At the r2SCAN level, Li2Nd2Si3 (No. 63) shows an unscreened Drude plasma frequency ħω_p of 1.91 eV, a lowest principal unscreened plasma frequency of 1.48 eV, a lowest plasmon energy of 14.43 eV, a total solar absorptance of an opaque surface of 52 %, a fraction of daylight transmitted by a 10-nm-thick film of 24 % and a hyperbolic bandwidth of 0.00 eV.

At the r2SCAN level, kappa-phase Hf9Mo4B shows an unscreened Drude plasma frequency ħω_p of 1.94 eV, a lowest principal unscreened plasma frequency of 1.71 eV, a lowest plasmon energy of 19.65 eV, a total solar absorptance of an opaque surface of 41 %, a fraction of daylight transmitted by a 10-nm-thick film of 17 % and a hyperbolic bandwidth of 0.00 eV.

At the r2SCAN level, Nb8Ge (No. 69) shows an unscreened Drude plasma frequency ħω_p of 3.55 eV, a lowest principal unscreened plasma frequency of 2.93 eV, a lowest plasmon energy of 21.20 eV, a quasi-static Q_LSPR (−ε1/ε2) at 633 nm of 0.32, a total solar absorptance of an opaque surface of 33 % and a fraction of daylight transmitted by a 10-nm-thick film of 20 %.

At the r2SCAN level, Sr2Zn4GaSn3 (P-4m2) shows an unscreened Drude plasma frequency ħω_p of 4.44 eV, a lowest principal unscreened plasma frequency of 1.86 eV, a lowest plasmon energy of 12.33 eV, a total solar absorptance of an opaque surface of 43 %, a fraction of daylight transmitted by a 10-nm-thick film of 18 % and a hyperbolic bandwidth of 0.24 eV.

According to r2SCAN, LaCuAs2 (No. 139) has an unscreened Drude plasma frequency ħω_p of 4.72 eV, a lowest principal unscreened plasma frequency of 0.90 eV, a lowest plasmon energy of 14.74 eV, a total solar absorptance of an opaque surface of 49 %, a fraction of daylight transmitted by a 10-nm-thick film of 35 % and a hyperbolic bandwidth of 0.88 eV.

At the r2SCAN level, Ag2Zn3 (No. 166) shows an unscreened Drude plasma frequency ħω_p of 8.46 eV, a lowest principal unscreened plasma frequency of 8.24 eV, a lowest plasmon energy of 9.63 eV, a quasi-static Q_LSPR (−ε1/ε2) at 633 nm of 1.6, a total solar absorptance of an opaque surface of 16 % and a fraction of daylight transmitted by a 10-nm-thick film of 23 %.

At the r2SCAN level, TiCo3B2 (No. 191) shows an unscreened Drude plasma frequency ħω_p of 4.02 eV, a lowest principal unscreened plasma frequency of 2.41 eV, a lowest plasmon energy of 17.20 eV, a quasi-static Q_LSPR (−ε1/ε2) at 633 nm of 0.13, a total solar absorptance of an opaque surface of 39 % and a fraction of daylight transmitted by a 10-nm-thick film of 22 %.

At the r2SCAN level, MoRh5Pt2 (No. 55) shows an unscreened Drude plasma frequency ħω_p of 4.58 eV, a lowest principal unscreened plasma frequency of 4.11 eV, a lowest plasmon energy of 9.13 eV, a quasi-static Q_LSPR (−ε1/ε2) at 633 nm of 0.61, a total solar absorptance of an opaque surface of 23 % and a fraction of daylight transmitted by a 10-nm-thick film of 8 %.

At the r2SCAN level, La2Pd2Cu15 (No. 166) shows an unscreened Drude plasma frequency ħω_p of 3.58 eV, a lowest principal unscreened plasma frequency of 3.18 eV, a lowest plasmon energy of 8.04 eV, a quasi-static Q_LSPR (−ε1/ε2) at 633 nm of 0.38, a total solar absorptance of an opaque surface of 32 % and a fraction of daylight transmitted by a 10-nm-thick film of 26 %.

According to r2SCAN, Y2Zn3Al (Fmmm) has an unscreened Drude plasma frequency ħω_p of 4.21 eV, a lowest principal unscreened plasma frequency of 4.07 eV, a lowest plasmon energy of 13.46 eV, a quasi-static Q_LSPR (−ε1/ε2) at 633 nm of 0.50, a total solar absorptance of an opaque surface of 41 % and a fraction of daylight transmitted by a 10-nm-thick film of 45 %.

According to r2SCAN, CoIrPt (I4mm) has an unscreened Drude plasma frequency ħω_p of 6.08 eV, a lowest principal unscreened plasma frequency of 3.54 eV, a quasi-static Q_LSPR (−ε1/ε2) at 633 nm of 0.66, a total solar absorptance of an opaque surface of 24 %, a fraction of daylight transmitted by a 10-nm-thick film of 13 % and a hyperbolic bandwidth of 0.00 eV.

At the r2SCAN level, Pd3Ge2 (No. 63) shows an unscreened Drude plasma frequency ħω_p of 5.39 eV, a lowest principal unscreened plasma frequency of 4.45 eV, a lowest plasmon energy of 17.53 eV, a quasi-static Q_LSPR (−ε1/ε2) at 633 nm of 0.22, a total solar absorptance of an opaque surface of 37 % and a fraction of daylight transmitted by a 10-nm-thick film of 26 %.